1. MgGeP2 in I-42d: DD-r²SCANH theoretical widest gap near the Fermi level 2.286 eV, theoretical gap between filled and empty levels 2.286 eV [measured: MgGeP2 (sphalerite, F-43m): band gap = 2.0 eV]
2. Ir<sub>2</sub>CoGe<sub>4</sub> in C2/m, monoclinic: r²SCAN+rVV10 density of states within about 0.2 eV of the Fermi level 0.428 states/eV per atom
3. Fe<sub>5</sub>Pb in P2/m, monoclinic: PBEsol lattice constant a 4.117 Å, lattice constant b 4.110 Å, lattice constant c 5.001 Å, density 10.47 g/cm³, mean distance to the nearest neighbour 2.481 Å, mean distance from Pb to its 14 nearest neighbours 2.754 Å
4. Hf<sub>4</sub>ZrC<sub>2</sub>N<sub>3</sub> in C2/m, monoclinic, (100)-oriented surface, 18.6 Å slab: PBEsol density of states within about 0.2 eV of the Fermi level 0.254 states/eV per atom
5. In<sub>2</sub>Sn<sub>2</sub>BiSb in Pm, monoclinic: HSE06 theoretical band gap 0.0 eV
6. α-CsReO4 in I41/amd, (001) surface, 11.0 Å film: HSE06@PBE theoretical band gap 5.9 eV
7. ordered Pt<sub>3</sub>Al<sub>0.25</sub>Ga<sub>0.75</sub> in P-42m, tetragonal: PBEsol formation energy -0.5 eV/atom
8. TiSi in Cmcm, orthorhombic, neutral missing silicon atom, periodic cell with 24 atoms: r2SCAN mean outward shift of the defect site's first shell of neighbours -0.011 Å, largest shift of a host atom 0.149 Å
9. HfTe in P-6m2, (11-20) surface, 11.1 Å film: r²SCAN+SOC (remark: doubtful: it includes the strain energy of another functional's geometry) surface energy 1.1 J/m2
10. La<sub>2</sub>Au<sub>3</sub>AgAl<sub>4</sub> in P-4m2, tetragonal: r²SCAN+SOC volume 21 Å³/atom
11. VS<sub>2</sub>H in R3m, rhombohedral: r²SCAN+D3(BJ) volume 13 Å³/atom
12. Ti5Ru4Ga in P4/mmm: LDA (remark: doubtful) density of states within about 0.2 eV of the Fermi level 0.525 states/eV per atom